First-principles data

crystal	space group	case	functional	atomic volume [Å3/atom]
Si4O7(O2)	P1	ISPIN = 1	r2SCAN meta-GGA	14.8